Calculated properties

Formula, Space group, System, Theory, Remark, Result
hexagonal B2Fe, P6/mmm, -, SOGGA11, doubtful: it relaxed to a cell whose proportions differ from the given one's by over 8%, density of states within about 0.4 eV of the Fermi energy 0.809 states/eV per atom; electron spin polarization in an energy window around EF -16.57 %; largest on-site spin moment 2.278 Bohr magnetons; E_MAE (easy axis > 0) 0.381 meV per atom; Ku 7.402 MJ/m³; orbital moment of the most magnetic element 0.013 Bohr magnetons
orthorhombic Ge2Ni4Si2Zr3, Immm, (010)-plane biaxial strain: +2%, HSE06, -, density of states within about 0.4 eV of the Fermi energy 0.283 states/eV per atom; E_strain 12.03 meV per atom; average in-plane stress (σxx + σyy)/2 (tensile > 0) 6.296 GPa